DFT results

[r2SCAN] amorphous In-Ga-Zn oxide (In:Ga:Zn = 3:1:2), O atom (bonded to 2 In, 1 Ga and 1 Zn; 2.88 Å from the defect) at interstitial H (charge +1; as a hydroxyl; nearest metals Ga at 2.7 Å, In at 2.8 Å, In at 2.8 Å, In at 2.8 Å and Zn at 2.9 Å) (remark: such values missed their lab check; a learned potential made the glass; includes a lasting rearrangement of the glass; the sign means little, as η is near 1): C_Q(¹⁷O) = -3.74 MHz, EFG tensor asymmetry = 0.94
[LAK on r2SCAN geometries] InGaZnO4 in the amorphous state, O atom (bonded to 2 In, 1 Ga and 1 Zn; 3.19 Å from the defect) at an O vacancy holding two H (charge 0; as two H on metals; the missing O was bonded to 3 In and 1 Zn; nearest metals In at 2.1 Å, In at 2.3 Å, Zn at 2.3 Å, In at 2.4 Å and Zn at 2.9 Å) (remark: such values missed their lab check; a learned potential made the glass; includes a lasting rearrangement of the glass): C_Q(¹⁷O) = -2.60 MHz
[r2SCAN with semicore states] non-crystalline In–Ga–Zn oxide with [In]:[Ga]:[Zn] = 4:1:1, O atom (bonded to 4 In at 2.07 to 2.20 Å), pristine, quenched model 1 (remark: such values missed their lab check; a learned potential made the glass; the sign means little, as η is near 1): C_Q(¹⁷O) = -0.99 MHz
[HSE06 on r2SCAN geometries] amorphous In-Ga-Zn oxide (In:Ga:Zn = 4:2:3), O atom (bonded to 3 In and 1 Zn; 3.80 Å from the defect) at interstitial H (charge -1; as a hydroxyl; nearest metals Zn at 2.5 Å, In at 2.5 Å, In at 2.5 Å, In at 2.7 Å and Zn at 2.9 Å) (remark: such values missed their lab check; a learned potential made the glass; it may ionize in a larger cell; metals trap two of the electrons, and in HSE06 such forms are almost never as stable as charge +1): C_Q(¹⁷O) = 2.91 MHz
[HSE06 on r2SCAN geometries] amorphous In-Ga-Zn oxide (In:Ga:Zn = 2:2:1), O atom (bonded to 1 In, 1 Ga and 1 Zn at 1.82 to 2.05 Å), defect-free, quenched sample 7 (remark: such values missed their lab check; a learned potential made the glass): C_Q(¹⁷O) = 4.90 MHz
[LAK on r2SCAN geometries] amorphous In-Ga-Zn oxide (In:Ga:Zn = 1:3:6), O atom (of a hydroxyl; neighbours Ga at 1.99 Å (which has 4 O), Zn at 2.03 Å (4 O), Zn at 2.15 Å (4 O); H at 0.969 Å; 0.97 Å from the defect) at interstitial H (charge +1; as a hydroxyl; nearest metals Ga at 2.4 Å, Zn at 2.4 Å, Zn at 2.6 Å, Ga at 3.2 Å and Zn at 3.4 Å) (remark: such values missed their lab check; a learned potential made the glass): C_Q(¹⁷O) = -6.59 MHz, EFG tensor asymmetry = 0.33
[LAK on r2SCAN geometries] non-crystalline In–Ga–Zn oxide with [In]:[Ga]:[Zn] = 1:3:2, O atom (bonded to 2 In and 2 Ga; 3.89 Å from the defect) at an O vacancy (charge 0; the missing O was bonded to 2 In, 1 Ga and 1 Zn; nearest metals In at 1.8 Å, In at 1.9 Å, Ga at 2.2 Å, Zn at 2.5 Å and Ga at 3.6 Å) (remark: such values missed their lab check; a learned potential made the glass): C_Q(¹⁷O) = 1.86 MHz
[r2SCAN] amorphous In-Ga-Zn oxide (In:Ga:Zn = 5:1:3), O atom (bonded to 2 In and 2 Zn; 3.21 Å from the defect) at an O vacancy (charge +2; the missing O was bonded to 3 In; nearest metals In at 2.1 Å, In at 2.4 Å, In at 2.5 Å, Ga at 3.1 Å and Zn at 3.5 Å) (remark: such values missed their lab check; a learned potential made the glass): C_Q(¹⁷O) = -2.52 MHz, EFG tensor asymmetry = 0.89
[r2SCAN with semicore states] non-crystalline In–Ga–Zn oxide with [In]:[Ga]:[Zn] = 1:2:1, O atom (bonded to 1 In and 2 Ga at 1.81 to 2.13 Å), pristine, quenched model 1 (remark: such values missed their lab check; a learned potential made the glass; the sign means little, as η is near 1): C_Q(¹⁷O) = 5.35 MHz
[r2SCAN with semicore states] a-InZnO (In:Zn = 1:5), O atom (bonded to 2 In and 2 Zn at 1.93 to 2.20 Å), pristine, quenched model 2 (remark: such values missed their lab check; a learned potential made the glass; the sign means little, as η is near 1): C_Q(¹⁷O) = 2.68 MHz
[r2SCAN] non-crystalline In–Ga–Zn oxide with [In]:[Ga]:[Zn] = 2:1:2, O atom (bonded to 1 In and 2 Zn; to 1 In and 3 Zn without the defect; 2.51 Å from the defect) at an O vacancy holding one H (charge +1; as H on metal; the missing O was bonded to 3 In and 1 Zn; nearest metals Zn at 1.8 Å, In at 2.2 Å, In at 2.4 Å, In at 2.6 Å and In at 3.2 Å) (remark: such values missed their lab check; a learned potential made the glass): C_Q(¹⁷O) = -2.74 MHz, EFG tensor asymmetry = 0.57
[LAK on r2SCAN geometries] non-crystalline In–Ga–Zn oxide with [In]:[Ga]:[Zn] = 5:1:6, O atom (of a hydroxyl; neighbours Zn at 2.15 Å (which has 5 O), Zn at 2.20 Å (5 O), In at 2.25 Å (5 O), In at 2.61 Å (6 O); H at 0.998 Å; 1.0 Å from the defect) at interstitial H (charge -1; as a hydroxyl; nearest metals Zn at 2.3 Å, Zn at 2.3 Å, Zn at 2.5 Å, In at 2.6 Å and Ga at 2.7 Å) (remark: such values missed their lab check; a learned potential made the glass; it may ionize in a larger cell; metals trap two of the electrons, and in HSE06 such forms are almost never as stable as charge +1; includes a lasting rearrangement of the glass): C_Q(¹⁷O) = -4.32 MHz, EFG tensor asymmetry = 0.51
[HSE06 on r2SCAN geometries] In2O3 in the amorphous state, O atom (bonded to 3 In; 3.62 Å from the defect) at an O vacancy holding one H (charge -1; as H on metal; the missing O was bonded to 3 In; nearest metals In at 1.8 Å, In at 1.9 Å, In at 2.2 Å, In at 3.5 Å and In at 3.5 Å) (remark: such values missed their lab check; a learned potential made the glass; it may ionize in a larger cell; metals trap two of the electrons, and in HSE06 such forms are almost never as stable as charge +1; the sign means little, as η is near 1): C_Q(¹⁷O) = 4.46 MHz
[r2SCAN] amorphous Ga-Zn oxide (Ga:Zn = 5:1), O atom (bonded to 3 Ga; 2.73 Å from the defect) at an O vacancy holding one H (charge +1; as H on metal; the missing O was bonded to 3 Ga; nearest metals Ga at 1.8 Å, Ga at 2.0 Å, Ga at 2.0 Å, Zn at 3.2 Å and Ga at 3.4 Å) (remark: such values missed their lab check; a learned potential made the glass; includes a lasting rearrangement of the glass): C_Q(¹⁷O) = 5.69 MHz, EFG tensor asymmetry = 0.39
[r2SCAN] a-InGaO (In:Ga = 3:1), O atom (bonded to 4 In; 2.96 Å from the defect) at interstitial H (charge +1; as a hydroxyl; nearest metals In at 2.4 Å, Ga at 2.7 Å, In at 2.7 Å, In at 2.8 Å and In at 2.9 Å) (remark: such values missed their lab check; a learned potential made the glass): C_Q(¹⁷O) = -1.87 MHz, EFG tensor asymmetry = 0.54
[HSE06 on r2SCAN geometries] a-GaZnO (Ga:Zn = 1:2), O atom (bonded to 1 Ga and 2 Zn; 3.90 Å from the defect) at an O vacancy (charge 0; the missing O was bonded to 2 Ga and 1 Zn; nearest metals Ga at 1.6 Å, Ga at 1.6 Å, Zn at 2.9 Å, Zn at 3.4 Å and Zn at 3.4 Å) (remark: such values missed their lab check; a learned potential made the glass; includes a lasting rearrangement of the glass): C_Q(¹⁷O) = 5.16 MHz